Computed values

compound & symmetry & functional & remark & energy of mixing from NiCu3 and NiAg3 in the R-3m structure [meV/atom] \\
\hline
monoclinic NiCu$_2$Ag & P2/m, No. 10 & LDA & doubtful: it includes the strain energy of another functional's geometry & 101.7 \\